Calculated properties

Q: What does r2SCAN give for MgNbPt2 (P4/mmm)?
A: The lowest optical phonon at the zone centre (negative if imaginary) is 89.91 cm⁻¹.

Q: What does PBE0 give for arsenic selenide (As2Se3) (C2/m)?
A: The computed band gap is 1.6 eV.
In experiments on As2Se3 (amorphous), the optical gap is 1.8 eV (approximate).